We ran detailed balance with unit sticking on r2SCAN+rVV10//rev-vdW-DF2 on Rh(C2H4)2Cp adsorbed on Rh(111) (remark: the same calculation in rev-vdW-DF2 missed its lab check on binding energies; the slab's lower magnetic state isn't used) and found that its log10 k_des (s⁻¹) at 200 °C is -1.2, its log10 k_des (s⁻¹) at 300 °C is 2.0 and its log10 k_des (s⁻¹) at 400 °C is 4.2. When the adsorbed acetylacetonato complex Zn(C2H5)(acac) on Mo(110) (acac: acetylacetonate) is calculated with detailed balance with unit sticking on rev-vdW-DF2 (remark: this method missed its lab check on binding energies; some starts fell apart, so it may be short-lived), the log10 k_des (s⁻¹) at 200 °C is -18.1, the log10 k_des (s⁻¹) at 300 °C is -11.5 and the log10 k_des (s⁻¹) at 400 °C is -6.9. When HiPr-amd adsorbed on Al-terminated θ-CuAl2(001) (HiPr-amd: N,N'-diisopropylacetamidine) is calculated with detailed balance with unit sticking on optB88-vdW//rev-vdW-DF2 (remark: the same calculation in rev-vdW-DF2 missed its lab check on binding energies), the log10 k_des (s⁻¹) at 200 °C is 0.0, the log10 k_des (s⁻¹) at 300 °C is 3.6 and the log10 k_des (s⁻¹) at 400 °C is 6.1. When CpH on Ru(10-15) is calculated with detailed balance with unit sticking on rev-vdW-DF2 (remark: this method missed its lab check on binding energies), the log10 k_des (s⁻¹) at 200 °C is -12.0, the log10 k_des (s⁻¹) at 300 °C is -6.9 and the log10 k_des (s⁻¹) at 400 °C is -3.3. We ran detailed balance with unit sticking on RPBE//rev-vdW-DF2 on AlClI2 adsorbed on Al/Co-terminated CoAl(110) (remark: the same calculation in rev-vdW-DF2 missed its lab check on binding energies; an adsorbate has partly split; some starts fell apart, so it may be short-lived) and found that its log10 k_des (s⁻¹) at 200 °C is -4.1, its log10 k_des (s⁻¹) at 300 °C is -0.4 and its log10 k_des (s⁻¹) at 400 °C is 2.2. When CH3F on (110)-oriented tetragonal MoSi2 with a mixed Mo/Si terminating layer is calculated with detailed balance with unit sticking on optB88-vdW//rev-vdW-DF2 (remark: the same calculation in rev-vdW-DF2 missed its lab check on binding energies), the log10 k_des (s⁻¹) at 200 °C is 10.6, the log10 k_des (s⁻¹) at 300 °C is 11.3 and the log10 k_des (s⁻¹) at 400 °C is 11.7. We ran detailed balance with unit sticking on RPBE//rev-vdW-DF2 on Ir(acac)(CO)2(ads) on Ir(111) (acac: acetylacetonate) (remark: the same calculation in rev-vdW-DF2 missed its lab check on binding energies) and found that its log10 k_des (s⁻¹) at 200 °C is 8.7, its log10 k_des (s⁻¹) at 300 °C is 10.4 and its log10 k_des (s⁻¹) at 400 °C is 11.5. When EtCpH adsorbed on Ni-terminated δ-Ni2Si(100) (axes b < a < c) (EtCpH: 1-ethylcyclopentadiene) is calculated with detailed balance with unit sticking on r2SCAN+rVV10//rev-vdW-DF2 (remark: the same calculation in rev-vdW-DF2 missed its lab check on binding energies), the log10 k_des (s⁻¹) at 200 °C is -7.2, the log10 k_des (s⁻¹) at 300 °C is -2.7 and the log10 k_des (s⁻¹) at 400 °C is 0.4.